Relaxed structures from a DFT study of Ru substituting for Ni at the (101) twin boundary in MnP-type NiSi

They can include metastable forms and reference structures, such as a clean host or a free molecule. Learned potentials proposed many of the starting structures, and made any amorphous part.

A periodic cell (Ni111RuSi112), relaxed in r2SCAN with the first 40 atoms held:
224
Lattice="6.6893 7.5588 0 -6.6893 7.5588 0 0 0 26.6576" pbc="T T T"
Si -4.18 5.128 0.208
Si 2.509 5.129 0.208
Si -0.836 4.463 0.3
Ni -2.244 6.385 0.345
Ni 0.572 6.385 0.345
Ni 4.445 6.385 0.345
Si -0.836 12.023 0.3
Ni 0.572 13.943 0.345
Ni -2.636 4.137 1.7
Ni 0.964 4.137 1.699
Ni -2.636 11.696 1.7
Ni 0.964 11.696 1.699
Si 0.841 1.821 1.822
Ni -4.182 7.773 1.778
Ni 2.507 7.773 1.778
Si -2.514 9.378 1.822
Si 0.841 9.38 1.822
Si 4.175 9.378 1.822
Ni -0.835 7.816 1.908
Ni 5.854 7.816 1.908
Ni -0.835 4.036 24.75
Ni -0.835 11.595 24.75
Si -2.514 5.599 24.836
Si 0.841 5.6 24.835
Si 4.175 5.599 24.836
Si 0.841 13.159 24.835
Ni 2.507 3.994 24.88
Ni 2.507 11.553 24.88
Ni -5.725 7.917 24.958
Ni -2.636 7.916 24.958
Ni 0.964 7.916 24.958
Ni 4.053 7.916 24.958
Ni -2.244 2.605 26.313
Ni 0.572 2.605 26.313
Ni -2.244 10.165 26.313
Ni 0.572 10.164 26.313
Si -0.836 8.243 26.357
Si 5.853 8.243 26.357
Si -4.18 8.908 26.449
Si 2.509 8.908 26.449
Si -2.506 6.304 2.582
Si 0.833 6.302 2.583
Si 4.183 6.304 2.583
Si 0.832 13.861 2.583
Si -0.835 4.369 3.19
Si -0.835 11.927 3.189
Si 2.507 4.404 3.313
Si 2.508 11.963 3.311
Si -4.181 8.863 3.826
Si 2.508 8.863 3.825
Si -0.835 1.303 3.881
Si -0.835 8.864 3.881
Ni -2.504 2.867 4.021
Ni 0.831 2.867 4.023
Ni -2.504 10.426 4.022
Ni 0.832 10.426 4.022
Ni -4.182 6.611 4.129
Ni -0.835 6.575 4.136
Ni 2.506 6.611 4.13
Ni -0.835 14.133 4.134
Ni -2.511 8.217 5.45
Ni 4.179 8.214 5.446
Ni -0.831 4.37 5.496
Ni 2.507 4.368 5.54
Ni -5.846 8.219 5.453
Ni 0.843 8.22 5.454
Ni -0.831 11.928 5.495
Ni 2.513 11.926 5.536
Si 4.184 5.948 5.672
Si -2.504 5.951 5.673
Si 0.836 5.959 5.689
Si 0.839 13.516 5.683
Si -2.499 2.856 6.285
Si 0.832 2.864 6.295
Si -2.505 10.421 6.288
Si 0.835 10.425 6.293
Si -4.18 8.501 7.021
Si -0.832 8.495 7.022
Si 2.509 8.495 7.019
Si 5.857 8.489 7.022
Si -4.173 5.407 7.632
Si -0.836 5.397 7.629
Si 2.504 5.407 7.644
Si -0.832 12.96 7.622
Ni -5.847 6.991 7.806
Ni -2.504 6.989 7.774
Ni 0.83 6.987 7.816
Ni 4.181 6.986 7.771
Ni -0.843 3.137 7.862
Ni 2.515 3.142 7.863
Ni -0.84 10.699 7.858
Ni 2.522 10.699 7.855
Ni -2.507 4.749 9.188
Ni 0.832 4.784 9.184
Ni 4.185 4.752 9.179
Ni 0.85 12.344 9.161
Ni -0.825 0.932 9.292
Ni -4.179 8.496 9.284
Ni -0.827 8.493 9.292
Ni 2.507 8.477 9.279
Si 0.841 2.499 9.443
Si 0.848 10.049 9.416
Si -2.503 10.056 9.492
Si 4.178 10.05 9.486
Si -2.505 6.959 10.003
Si 4.176 6.954 10
Si -5.836 7.001 10.113
Si 0.829 6.991 10.128
Si -4.183 5.068 10.739
Si -0.836 5.058 10.744
Si 2.5 5.058 10.737
Si -0.813 12.619 10.703
Ni 0.834 3.547 11.419
Ni 0.894 11.067 11.381
Si -0.844 1.991 11.501
Ni -2.516 3.584 11.532
Si -4.169 9.545 11.501
Si 2.528 9.512 11.497
Si -0.828 9.56 11.519
Ni -2.519 11.152 11.512
Ni -4.046 7.233 11.619
Ni -0.969 7.228 11.624
Ni 2.628 7.211 11.621
Ni 5.733 7.257 11.579
Ni -0.592 4.967 12.986
Ni 2.235 4.976 12.986
Si -5.858 6.908 13.003
Si 0.827 6.892 13.028
Ru -0.573 12.521 13.008
Ni 2.263 12.516 12.988
Si -2.517 6.265 13.131
Si 4.154 6.311 13.154
Si -2.484 10.131 13.527
Si 4.186 10.057 13.531
Si 0.838 3.106 13.625
Si 0.844 10.62 13.611
Ni -0.582 1.201 13.67
Ni -0.612 8.73 13.684
Ni 2.279 8.735 13.683
Ni -4.406 8.756 13.671
Ni -0.958 3.431 15.037
Ni 2.62 3.433 15.045
Ni 2.631 10.974 15.04
Ni -2.519 7.339 15.141
Ni -0.945 10.952 15.084
Si -4.175 5.731 15.159
Si -0.852 5.743 15.156
Si 2.505 5.75 15.157
Ni -5.829 7.32 15.231
Ni 0.825 7.31 15.24
Ni 4.151 7.378 15.159
Si -0.873 13.328 15.213
Si -0.827 1.25 15.913
Si -4.184 8.832 15.92
Si -0.842 8.809 15.934
Si 2.489 8.827 15.937
Si 0.831 3.191 16.536
Si -2.505 3.162 16.65
Si 0.834 10.739 16.551
Si -2.512 10.71 16.658
Si -2.515 6.247 17.176
Si 0.836 6.261 17.216
Si 4.179 6.264 17.179
Si 0.83 13.829 17.209
Ni -0.825 4.695 17.366
Ni 2.502 4.698 17.367
Ni 2.487 12.249 17.364
Ni -0.833 12.26 17.381
Ni 0.835 0.994 17.483
Ni -2.517 8.503 17.481
Ni 0.827 8.539 17.491
Ni 4.184 8.523 17.481
Ni 0.832 3.198 18.846
Ni -4.183 6.908 18.792
Ni -0.847 6.903 18.799
Ni 2.51 6.91 18.795
Ni 5.847 6.91 18.808
Ni -2.51 3.197 18.878
Ni -2.514 10.757 18.884
Ni 0.83 10.754 18.85
Si -0.838 1.611 19.032
Si -4.186 9.174 19.022
Si -0.844 9.167 19.03
Si 2.504 9.175 19.02
Si -0.837 4.702 19.637
Si 2.504 4.709 19.633
Si -0.836 12.262 19.644
Si 2.502 12.266 19.63
Si -5.856 6.633 20.367
Si -2.511 6.63 20.366
Si 0.83 6.636 20.363
Si 4.179 6.631 20.371
Si 0.835 2.171 20.972
Si -2.51 9.722 20.985
Si 0.834 9.727 20.973
Si 4.179 9.721 20.986
Ni -4.183 8.138 21.122
Ni 2.506 8.139 21.122
Ni -2.518 4.427 21.206
Ni 0.84 4.431 21.203
Ni -0.838 8.142 21.161
Ni 5.854 8.142 21.161
Ni -2.517 11.989 21.21
Ni 0.842 11.989 21.207
Ni -0.837 2.791 22.521
Ni -4.184 10.388 22.528
Ni -0.838 10.351 22.522
Ni 2.505 10.387 22.529
Ni -5.859 6.643 22.636
Ni -2.506 6.643 22.634
Ni 0.828 6.644 22.634
Ni 4.183 6.643 22.636
Si -4.182 5.08 22.832
Si -0.838 5.079 22.774
Si 2.505 5.081 22.831
Si -0.837 12.639 22.776
Si -4.182 8.182 23.346
Si 2.507 8.181 23.346
Si -0.837 8.146 23.468
Si 5.853 8.145 23.468
Si 0.831 2.522 24.074
Si -2.507 10.083 24.075
Si 0.831 10.081 24.075
Si 4.183 10.082 24.075

A periodic cell (Ni111RuSi112), relaxed in r2SCAN with the first 40 atoms held:
224
Lattice="6.6893 7.5588 0 -6.6893 7.5588 0 0 0 26.6576" pbc="T T T"
Si -4.18 5.128 0.208
Si 2.509 5.129 0.208
Si -0.836 4.463 0.3
Ni -2.244 6.385 0.345
Ni 0.572 6.385 0.345
Ni 4.445 6.385 0.345
Si -0.836 12.023 0.3
Ni 0.572 13.943 0.345
Ni -2.636 4.137 1.7
Ni 0.964 4.137 1.699
Ni -2.636 11.696 1.7
Ni 0.964 11.696 1.699
Si 0.841 1.821 1.822
Ni -4.182 7.773 1.778
Ni 2.507 7.773 1.778
Si -2.514 9.378 1.822
Si 0.841 9.38 1.822
Si 4.175 9.378 1.822
Ni -0.835 7.816 1.908
Ni 5.854 7.816 1.908
Ni -0.835 4.036 24.75
Ni -0.835 11.595 24.75
Si -2.514 5.599 24.836
Si 0.841 5.6 24.835
Si 4.175 5.599 24.836
Si 0.841 13.159 24.835
Ni 2.507 3.994 24.88
Ni 2.507 11.553 24.88
Ni -5.725 7.917 24.958
Ni -2.636 7.916 24.958
Ni 0.964 7.916 24.958
Ni 4.053 7.916 24.958
Ni -2.244 2.605 26.313
Ni 0.572 2.605 26.313
Ni -2.244 10.165 26.313
Ni 0.572 10.164 26.313
Si -0.836 8.243 26.357
Si 5.853 8.243 26.357
Si -4.18 8.908 26.449
Si 2.509 8.908 26.449
Si -2.507 6.302 2.584
Si 0.832 6.303 2.585
Si 4.183 6.303 2.584
Si 0.831 13.86 2.586
Si -0.837 4.367 3.193
Si -0.837 11.925 3.195
Si 2.509 4.402 3.315
Si 2.508 11.959 3.316
Si -4.181 8.859 3.828
Si 2.508 8.86 3.829
Si -0.839 1.299 3.885
Si -0.837 8.859 3.885
Ni -2.505 2.865 4.028
Ni 0.829 2.863 4.023
Ni -2.505 10.423 4.028
Ni 0.83 10.422 4.03
Ni -4.179 6.607 4.133
Ni -0.84 6.572 4.139
Ni 2.509 6.608 4.133
Ni -0.84 14.13 4.139
Ni -0.834 4.365 5.501
Ni 2.508 4.364 5.543
Ni -5.847 8.207 5.451
Ni -2.513 8.214 5.458
Ni 0.842 8.214 5.459
Ni 4.173 8.213 5.458
Ni -0.839 11.922 5.504
Ni 2.513 11.921 5.545
Si 0.836 5.95 5.678
Si -2.505 5.954 5.695
Si 4.181 5.954 5.696
Si 0.836 13.501 5.678
Si 0.832 2.849 6.288
Si -2.499 2.859 6.302
Si -2.514 10.418 6.303
Si 0.832 10.418 6.301
Si -4.18 8.489 7.029
Si -0.843 8.49 7.029
Si 2.514 8.495 7.034
Si 5.851 8.483 7.023
Si -0.838 5.393 7.633
Si 2.504 5.401 7.646
Si -0.845 12.949 7.638
Si -4.177 5.397 7.651
Ni -5.857 6.974 7.78
Ni -2.51 6.981 7.824
Ni 0.833 6.995 7.779
Ni 4.179 6.981 7.824
Ni -0.816 3.127 7.866
Ni 2.484 3.131 7.871
Ni -0.84 10.691 7.869
Ni 2.51 10.694 7.873
Ni -2.496 4.77 9.191
Ni 0.833 4.771 9.166
Ni 4.169 4.77 9.191
Ni 0.835 12.294 9.193
Ni -4.185 8.469 9.291
Ni -0.846 8.489 9.3
Ni 2.518 8.49 9.301
Ni 5.856 8.468 9.291
Si -2.527 10.041 9.444
Si 4.198 10.041 9.444
Si 0.835 10.046 9.502
Si 0.835 2.509 9.559
Si -5.855 6.943 10.01
Si 0.834 6.956 10.013
Si -2.502 6.982 10.135
Si 4.173 6.98 10.135
Si -4.172 5.03 10.74
Si -0.846 12.59 10.74
Si -0.84 5.062 10.755
Si 2.51 5.059 10.754
Ni -2.499 3.524 11.424
Ni -2.518 11.084 11.423
Si -0.851 1.92 11.497
Si -4.17 9.481 11.499
Si -0.835 9.534 11.503
Si 2.503 9.535 11.505
Ni -4.309 7.193 11.623
Ni -0.701 7.218 11.64
Ni 2.37 7.218 11.638
Ni 5.979 7.193 11.624
Ni 0.833 11.139 11.556
Ru 0.832 3.587 11.708
Ni -3.908 4.96 12.983
Ni -1.202 4.989 13.025
Ni 2.872 4.987 13.024
Si -2.513 6.899 13.023
Si 4.182 6.899 13.022
Ni -1.11 12.52 12.983
Si 0.836 6.034 13.062
Si 0.836 13.726 13.101
Si 0.836 9.966 13.528
Si -2.53 3.109 13.644
Si -2.489 10.669 13.644
Si 0.836 2.222 13.671
Ni -3.84 8.718 13.685
Ni -1.113 8.749 13.672
Ni 2.783 8.747 13.672
Ni 5.511 8.718 13.685
Ni -0.729 3.419 15.032
Ni 2.399 3.419 15.033
Ni -0.682 10.993 15.029
Ni 2.353 10.993 15.03
Si -4.187 5.76 15.144
Ni 0.833 7.318 15.051
Ni -5.856 7.385 15.061
Si -0.834 13.317 15.145
Si -0.826 5.729 15.18
Si 2.494 5.731 15.177
Ni -2.486 7.298 15.252
Ni 4.157 7.298 15.251
Si -0.855 1.259 15.916
Si -4.162 8.817 15.916
Si -0.823 8.816 15.908
Si 2.494 8.815 15.909
Si -2.524 3.201 16.522
Si -2.493 10.76 16.522
Si 0.835 3.162 16.629
Si 0.835 10.714 16.658
Si 0.835 6.265 17.149
Si 0.835 13.84 17.134
Si -2.5 6.262 17.226
Si 4.172 6.262 17.225
Ni -0.838 4.694 17.366
Ni 2.509 4.695 17.365
Ni -0.834 12.271 17.353
Ni 2.505 12.271 17.352
Ni 0.835 0.961 17.455
Ni 0.834 8.51 17.47
Ni -2.496 8.555 17.473
Ni 4.171 8.555 17.472
Ni -2.512 3.202 18.831
Ni -4.188 6.916 18.78
Ni -0.825 6.912 18.797
Ni 2.495 6.915 18.793
Ni 5.858 6.913 18.785
Ni -2.507 10.761 18.832
Ni 0.833 3.2 18.866
Ni 0.834 10.767 18.882
Si -0.84 1.614 19.018
Si -4.181 9.181 19.006
Si -0.837 9.173 19.026
Si 2.505 9.181 19.013
Si -0.837 4.705 19.633
Si 2.508 4.712 19.628
Si -0.84 12.271 19.627
Si 2.511 12.277 19.622
Si -5.857 6.638 20.36
Si -2.506 6.641 20.357
Si 0.833 6.629 20.37
Si 4.183 6.641 20.357
Si 0.835 2.167 20.973
Si -2.508 9.734 20.965
Si 0.836 9.727 20.981
Si 4.183 9.735 20.965
Ni -4.179 8.145 21.112
Ni 2.51 8.145 21.115
Ni -2.516 4.436 21.196
Ni 0.842 4.43 21.206
Ni -0.836 8.146 21.157
Ni 5.852 8.146 21.153
Ni -2.513 11.995 21.196
Ni 0.842 11.993 21.2
Ni -0.838 2.794 22.518
Ni -4.181 10.389 22.524
Ni -0.84 10.352 22.518
Ni 2.51 10.388 22.524
Ni -5.859 6.644 22.628
Ni -2.506 6.645 22.631
Ni 0.83 6.645 22.634
Ni 4.186 6.645 22.631
Si -4.182 5.081 22.829
Si -0.839 5.081 22.773
Si 2.509 5.081 22.829
Si -0.837 12.639 22.772
Si -4.181 8.182 23.341
Si 2.509 8.181 23.343
Si -0.838 8.146 23.465
Si 5.853 8.147 23.462
Si 0.832 2.523 24.072
Si -2.507 10.082 24.074
Si 0.832 10.081 24.073
Si 4.184 10.082 24.073

A slab (Ni111RuSi112), relaxed in r2SCAN with the first 40 atoms held:
224
Lattice="6.6893 7.5588 0 -6.6893 7.5588 0 0 0 38.27" pbc="T T F"
Ni -0.835 4.032 16.086
Ni -0.835 11.591 16.086
Ni 2.51 3.987 16.232
Si -2.513 5.596 16.167
Si 0.843 5.596 16.166
Si 4.176 5.596 16.167
Ni 2.51 11.546 16.232
Si 0.843 13.155 16.166
Ni -5.717 7.916 16.297
Ni -2.641 7.917 16.297
Ni 0.972 7.916 16.297
Ni 4.048 7.916 16.297
Ni -2.233 2.606 17.647
Ni 0.563 2.605 17.648
Ni -2.233 10.165 17.647
Ni 0.563 10.163 17.648
Si -0.835 8.24 17.679
Si 5.854 8.24 17.679
Si -4.179 8.942 17.774
Si 2.51 8.942 17.774
Si -4.178 5.164 18.203
Si 2.511 5.164 18.203
Si -0.835 4.461 18.295
Ni -2.232 6.383 18.331
Ni 0.562 6.382 18.329
Ni 4.457 6.383 18.331
Si -0.835 12.02 18.295
Ni 0.562 13.941 18.329
Ni -2.638 4.144 19.686
Ni 0.971 4.143 19.681
Ni -2.638 11.704 19.686
Ni 0.971 11.702 19.681
Si 0.845 1.825 19.814
Ni -4.18 7.777 19.752
Ni 2.509 7.777 19.752
Si -2.514 9.383 19.81
Si 0.845 9.383 19.814
Si 4.175 9.383 19.81
Ni -0.833 7.823 19.89
Ni 5.856 7.823 19.89
Ni -0.835 3.483 6.493
Ni 2.509 3.48 6.496
Si -4.18 5.721 6.548
Si 2.511 5.721 6.548
Ni -5.85 7.279 6.548
Ni -2.512 7.28 6.549
Ni 0.842 7.28 6.548
Ni 4.18 7.28 6.548
Ni -0.835 11.04 6.493
Ni 2.509 11.039 6.496
Si -0.835 5.726 6.551
Si -0.835 13.283 6.55
Si -0.836 1.274 7.085
Si -4.181 8.833 7.094
Si -0.836 8.831 7.086
Si 2.51 8.832 7.094
Si -2.506 3.148 7.88
Si 0.835 3.148 7.88
Si -2.506 10.707 7.88
Si 0.835 10.706 7.88
Si -2.507 6.268 8.539
Si 0.837 6.268 8.538
Si 4.184 6.268 8.539
Si 0.836 13.827 8.538
Ni -0.835 4.717 8.748
Ni 2.51 4.717 8.748
Ni -0.835 12.275 8.748
Ni 2.509 12.276 8.748
Ni 0.831 0.975 8.788
Ni -2.503 8.533 8.788
Ni 0.832 8.533 8.788
Ni 4.188 8.534 8.788
Ni -4.18 6.922 10.15
Ni 2.51 6.922 10.15
Ni -2.508 3.211 10.178
Ni 0.836 3.211 10.178
Ni -0.835 6.92 10.156
Ni 5.854 6.92 10.156
Ni -2.508 10.77 10.178
Ni 0.836 10.77 10.177
Si -0.837 1.619 10.32
Si -4.181 9.183 10.303
Si -0.837 9.178 10.319
Si 2.509 9.183 10.303
Si -0.834 4.714 10.988
Si 2.511 4.719 10.983
Si -0.834 12.272 10.988
Si 2.511 12.278 10.983
Si -5.854 6.638 11.704
Si -2.505 6.638 11.704
Si 0.836 6.638 11.704
Si 4.184 6.638 11.705
Si 0.837 2.176 12.283
Si -2.505 9.734 12.283
Si 0.837 9.735 12.283
Si 4.184 9.734 12.283
Ni -4.18 8.158 12.445
Ni 2.51 8.158 12.445
Ni -0.833 8.156 12.487
Ni 5.856 8.156 12.488
Ni -2.512 4.431 12.55
Ni 0.845 4.431 12.551
Ni -2.512 11.989 12.55
Ni 0.845 11.99 12.551
Ni -0.836 2.787 13.848
Ni -0.836 10.346 13.848
Ni -4.18 10.383 13.854
Ni 2.509 10.383 13.854
Ni -5.858 6.643 13.975
Ni -2.504 6.643 13.975
Ni 0.832 6.643 13.975
Ni 4.186 6.643 13.975
Si -0.836 5.077 14.112
Si -0.835 12.636 14.112
Si -4.18 5.074 14.173
Si 2.51 5.074 14.173
Si -4.18 8.181 14.673
Si 2.51 8.181 14.673
Si -0.835 8.145 14.798
Si 5.854 8.146 14.798
Si 0.834 2.522 15.405
Si -2.506 10.081 15.405
Si 0.834 10.081 15.405
Si 4.183 10.081 15.405
Si -2.504 6.311 20.575
Si 0.837 6.307 20.569
Si 4.185 6.31 20.571
Si 0.83 13.866 20.571
Si -0.832 4.373 21.179
Si -0.835 11.932 21.182
Si 2.51 4.409 21.305
Si 2.507 11.969 21.303
Si -4.184 8.862 21.808
Si 2.514 8.865 21.805
Si -0.84 1.309 21.863
Si -0.829 8.864 21.866
Ni -2.504 2.873 22.01
Ni 0.831 2.872 22.005
Ni -2.503 10.427 22.003
Ni 0.834 10.431 22.005
Ni -4.189 6.613 22.124
Ni -0.826 6.577 22.129
Ni 2.512 6.613 22.125
Ni -0.839 14.137 22.131
Ni -5.865 8.218 23.437
Ni -2.511 8.211 23.424
Ni 0.864 8.219 23.437
Ni 4.177 8.226 23.441
Ni -0.823 4.379 23.492
Ni 2.515 4.38 23.536
Ni -0.836 11.938 23.495
Ni 2.5 11.939 23.534
Si -2.505 5.945 23.659
Si 0.847 5.966 23.698
Si 4.185 5.964 23.689
Si 0.827 13.525 23.698
Si -2.505 2.87 24.28
Si 0.838 2.864 24.272
Si -2.505 10.41 24.265
Si 0.832 10.423 24.272
Si -0.836 0.947 25.014
Si -4.193 8.496 24.974
Si -0.818 8.489 24.97
Si 2.513 8.512 25.019
Si -0.814 5.412 25.639
Si -0.849 12.96 25.649
Si -4.203 5.42 25.653
Si 2.523 5.408 25.662
Ni -2.507 6.99 25.737
Ni 2.518 3.146 25.84
Ni -0.828 3.161 25.841
Ni -5.875 6.989 25.836
Ni 0.857 6.989 25.835
Ni 4.182 7.007 25.796
Ni -0.844 10.702 25.835
Ni 2.502 10.723 25.847
Ni -2.505 4.753 27.178
Ni 0.87 4.798 27.238
Ni 4.185 4.756 27.231
Ni -4.206 8.451 27.222
Ni -0.805 8.451 27.223
Ni 0.805 12.358 27.238
Ni -0.825 0.935 27.289
Ni 2.501 8.494 27.29
Si 0.831 2.523 27.405
Si -2.506 10.053 27.433
Si 0.845 10.082 27.406
Si 4.183 10.077 27.448
Si -2.505 6.939 27.949
Si 4.184 6.956 28.027
Si -5.872 6.986 28.196
Si 0.858 6.986 28.195
Si -4.173 5.041 28.781
Si -0.839 5.041 28.781
Si 2.528 5.067 28.865
Si -0.851 12.627 28.866
Si -4.198 9.509 29.214
Si -0.815 9.508 29.212
Si -0.848 2.004 29.366
Si 2.522 9.563 29.37
Ni 0.854 3.507 29.497
Ni 0.821 11.066 29.497
Ni -2.507 3.568 29.61
Ni -3.937 7.255 29.655
Ni -1.076 7.255 29.655
Ni 2.741 7.265 29.731
Ni 5.625 7.267 29.732
Ru -2.506 11.062 29.762
Si 4.184 5.743 30.939
Ni -0.442 5.135 30.978
Si -2.506 5.84 31.022
Ni 2.12 12.694 30.978
Ni 2.022 5.167 31.084
Si -5.793 7.114 31.08
Si 0.781 7.113 31.08
Si -2.505 8.764 31.074
Ni -0.343 12.727 31.085
Si 4.184 9.031 31.201
Ni -4.664 9.141 31.302
Ni -0.345 9.141 31.299
Ni -0.336 1.447 31.455
Ni 2.015 9.002 31.46
Si 0.734 3.39 31.833
Si 0.946 10.948 31.832

A slab (Ni111RuSi112), relaxed in r2SCAN with the first 40 atoms held:
224
Lattice="6.6893 7.5588 0 -6.6893 7.5588 0 0 0 38.27" pbc="T T F"
Ni -0.835 4.032 16.086
Ni -0.835 11.591 16.086
Ni 2.51 3.987 16.232
Si -2.513 5.596 16.167
Si 0.843 5.596 16.166
Si 4.176 5.596 16.167
Ni 2.51 11.546 16.232
Si 0.843 13.155 16.166
Ni -5.717 7.916 16.297
Ni -2.641 7.917 16.297
Ni 0.972 7.916 16.297
Ni 4.048 7.916 16.297
Ni -2.233 2.606 17.647
Ni 0.563 2.605 17.648
Ni -2.233 10.165 17.647
Ni 0.563 10.163 17.648
Si -0.835 8.24 17.679
Si 5.854 8.24 17.679
Si -4.179 8.942 17.774
Si 2.51 8.942 17.774
Si -4.178 5.164 18.203
Si 2.511 5.164 18.203
Si -0.835 4.461 18.295
Ni -2.232 6.383 18.331
Ni 0.562 6.382 18.329
Ni 4.457 6.383 18.331
Si -0.835 12.02 18.295
Ni 0.562 13.941 18.329
Ni -2.638 4.144 19.686
Ni 0.971 4.143 19.681
Ni -2.638 11.704 19.686
Ni 0.971 11.702 19.681
Si 0.845 1.825 19.814
Ni -4.18 7.777 19.752
Ni 2.509 7.777 19.752
Si -2.514 9.383 19.81
Si 0.845 9.383 19.814
Si 4.175 9.383 19.81
Ni -0.833 7.823 19.89
Ni 5.856 7.823 19.89
Ni -0.835 3.483 6.493
Ni 2.509 3.48 6.497
Si -4.18 5.721 6.548
Si 2.511 5.721 6.549
Ni -5.849 7.279 6.548
Ni -2.512 7.28 6.549
Ni 0.841 7.28 6.548
Ni 4.179 7.28 6.549
Ni -0.835 11.04 6.493
Ni 2.509 11.039 6.496
Si -0.836 5.725 6.551
Si -0.835 13.283 6.55
Si -0.835 1.274 7.085
Si -4.181 8.833 7.094
Si -0.836 8.831 7.086
Si 2.51 8.832 7.095
Si -2.506 3.148 7.88
Si 0.835 3.147 7.88
Si -2.506 10.707 7.88
Si 0.835 10.706 7.88
Si -2.506 6.268 8.539
Si 0.837 6.268 8.538
Si 4.184 6.268 8.539
Si 0.837 13.827 8.539
Ni -0.835 4.716 8.748
Ni 2.51 4.717 8.748
Ni -0.835 12.275 8.749
Ni 2.51 12.276 8.748
Ni 0.831 0.974 8.788
Ni -2.503 8.533 8.788
Ni 0.832 8.533 8.788
Ni 4.187 8.533 8.788
Ni -4.18 6.922 10.15
Ni 2.509 6.922 10.15
Ni -2.508 3.211 10.178
Ni 0.836 3.211 10.178
Ni -0.835 6.919 10.156
Ni 5.854 6.919 10.156
Ni -2.508 10.77 10.178
Ni 0.836 10.77 10.178
Si -0.837 1.619 10.32
Si -4.181 9.183 10.303
Si -0.837 9.178 10.319
Si 2.509 9.183 10.303
Si -0.834 4.714 10.988
Si 2.511 4.719 10.983
Si -0.834 12.272 10.988
Si 2.511 12.278 10.983
Si -5.854 6.637 11.705
Si -2.505 6.638 11.704
Si 0.835 6.638 11.704
Si 4.184 6.638 11.705
Si 0.837 2.176 12.283
Si -2.505 9.734 12.283
Si 0.837 9.735 12.283
Si 4.184 9.734 12.283
Ni -4.18 8.157 12.445
Ni 2.51 8.157 12.445
Ni -0.834 8.155 12.487
Ni 5.856 8.155 12.488
Ni -2.512 4.43 12.55
Ni 0.845 4.431 12.551
Ni -2.512 11.989 12.55
Ni 0.845 11.99 12.551
Ni -0.836 2.787 13.849
Ni -0.836 10.346 13.848
Ni -4.18 10.383 13.854
Ni 2.509 10.383 13.854
Ni -5.858 6.643 13.976
Ni -2.504 6.643 13.975
Ni 0.832 6.643 13.975
Ni 4.186 6.643 13.975
Si -0.836 5.077 14.112
Si -0.836 12.636 14.112
Si -4.18 5.074 14.173
Si 2.51 5.074 14.173
Si -4.18 8.181 14.673
Si 2.51 8.181 14.673
Si -0.835 8.145 14.798
Si 5.854 8.145 14.798
Si 0.834 2.522 15.406
Si -2.506 10.081 15.405
Si 0.834 10.081 15.405
Si 4.183 10.08 15.405
Si -2.507 6.312 20.573
Si 0.835 6.309 20.569
Si 4.186 6.311 20.572
Si 0.833 13.865 20.569
Si -0.834 4.375 21.177
Si -0.834 11.93 21.181
Si 2.509 4.408 21.301
Si 2.508 11.968 21.303
Si -4.184 8.863 21.81
Si 2.514 8.864 21.809
Si -0.835 1.306 21.866
Si -0.835 8.866 21.867
Ni -2.502 2.871 22.011
Ni 0.83 2.872 22.003
Ni -2.505 10.428 22.009
Ni 0.834 10.43 22.003
Ni -4.188 6.613 22.126
Ni -0.833 6.579 22.126
Ni 2.509 6.612 22.123
Ni -0.832 14.136 22.13
Ni -5.851 8.221 23.445
Ni -2.52 8.217 23.436
Ni 0.853 8.219 23.438
Ni 4.182 8.221 23.439
Ni -0.828 4.38 23.487
Ni 2.503 4.377 23.528
Ni -0.827 11.94 23.494
Ni 2.506 11.942 23.533
Si -2.503 5.951 23.666
Si 0.835 5.966 23.689
Si 4.185 5.95 23.666
Si 0.835 13.529 23.704
Si -2.5 2.866 24.278
Si 0.828 2.863 24.275
Si -2.509 10.42 24.273
Si 0.838 10.424 24.271
Si -0.827 0.944 25.015
Si -4.193 8.501 25.015
Si -0.824 8.5 24.982
Si 2.509 8.514 25.01
Si -0.823 5.408 25.635
Si 2.504 5.41 25.637
Si -0.83 12.968 25.646
Si -4.19 5.421 25.651
Ni 4.177 6.999 25.745
Ni 2.503 3.152 25.841
Ni -2.504 7.001 25.751
Ni 0.846 6.992 25.83
Ni -0.835 10.709 25.828
Ni 2.514 10.723 25.845
Ni -0.835 3.154 25.856
Ni -5.86 6.991 25.855
Ni -2.502 4.761 27.182
Ni 0.849 4.798 27.217
Ni -0.8 8.474 27.241
Ni -2.509 12.277 27.169
Ni 0.829 12.355 27.23
Ni -0.841 0.95 27.283
Ni -4.209 8.463 27.286
Ni 2.502 8.485 27.278
Si 0.847 2.519 27.423
Si -2.522 10.038 27.422
Si 0.857 10.079 27.401
Si 4.16 10.087 27.459
Si -2.48 6.94 27.968
Si 4.167 6.905 27.953
Si -5.836 6.992 28.23
Si 0.855 6.987 28.193
Si -0.833 5.041 28.804
Si 2.543 5.037 28.799
Si -4.164 5.066 28.791
Si -0.864 12.582 28.822
Si -0.852 9.547 29.247
Si -0.842 2.057 29.343
Si -4.163 9.523 29.361
Si 2.515 9.544 29.394
Ni 0.879 3.524 29.472
Ni 0.833 11.055 29.47
Ni -2.52 3.572 29.625
Ni -2.498 11.079 29.63
Ni -3.827 7.25 29.72
Ni 2.747 7.24 29.669
Ni -1.059 7.252 29.685
Ru 5.611 7.259 29.75
Ni -4.531 5.121 30.99
Ni -0.363 5.079 31.007
Ni 2.127 5.129 31.014
Si 4.227 5.692 30.987
Si -2.444 5.763 31.023
Si -5.78 7.069 31.063
Si 0.843 7.059 31.056
Si -2.413 8.848 31.129
Si 4.268 8.912 31.147
Ni -0.329 12.574 31.06
Ni -0.235 9.112 31.288
Ni -0.238 1.575 31.446
Ni 2.116 8.906 31.495
Ni -4.565 8.972 31.472
Si 1.104 10.882 31.825
Si 1.009 3.378 31.852
